First-principles data

1. alpha-alumina [R3̄c], (C_{Al} + Ca_{Al}) complex, charge +1, spin 1/2, about C1 symmetry, nucleus: Al with 6 O at 1.80 to 2.00 Å, 1.8 Å from the atom with the most spin: DD-PBE0 on HSE06 geometries (remark: a lower, rearranged state exists; the isotropic part lacks core polarization) isotropic ²⁷Al HFCC -19.9 MHz, b(²⁷Al) = (A∥ − A_iso)/2 1.43 MHz
2. w-aluminum nitride, (C_{N} + Ge_{Al}) complex, charge -1, spin 1/2, about Cs symmetry, nucleus: Al with 4 N at 1.87 to 1.91 Å, 2.95 Å from the atom with the most spin, mean of 2 alike: PBEsol on HSE06 geometries (remark: this charge is never the stable one; the isotropic part lacks core polarization) isotropic ²⁷Al HFCC -5.73 MHz, b(²⁷Al) = (A∥ − A_iso)/2 1.34 MHz